Calculated properties

We ran DFT-r2SCAN on the (10-10) face of ZnRh<sub>2</sub>Y<sub>3</sub>Mg<sub>3</sub> (space group P-62m, #189) (19.2 Å film) and found that its density of electronic states g(E) within roughly 0.2 eV on either side of the Fermi level is 0.651 states/eV per atom.
When the (100) face of IrRuBaAs<sub>2</sub> (space group I-4m2, #119) (8.2 Å film) is calculated with DFT-HSE06, the density of electronic states g(E) within roughly 0.2 eV on either side of the Fermi level is 0.357 states/eV per atom.
We ran DFT-PBEsol on WNb<sub>2</sub>Si<sub>2</sub> (space group P4/mbm, #127) and found that its density of electronic states g(E) within roughly 0.2 eV on either side of the Fermi level is 0.556 states/eV per atom, its polycrystalline shear modulus in the Voigt-Reuss-Hill approximation is 131.5 GPa, its Hill Young's modulus E<sub>H</sub> is 330.7 GPa, its c<sub>11</sub> is 410.5 GPa, its c<sub>12</sub> is 155.4 GPa and its c<sub>13</sub> is 155.2 GPa.
When Ti<sub>5</sub>Zr (space group P-62m, #189) is calculated with DFT (LDA), the density of electronic states g(E) within roughly 0.2 eV on either side of the Fermi level is 1.234 states/eV per atom.